When Nb4Cu3Hg2 in I4/mmm is calculated with DFT-r2SCAN, the ΔEf is 0.20 eV atom⁻¹.
When wurtzite Ge₀.₅Si₀.₅ in P6₃mc, No. 186 is calculated with DFT-r2SCAN, the ΔEf is 0.03 eV atom⁻¹.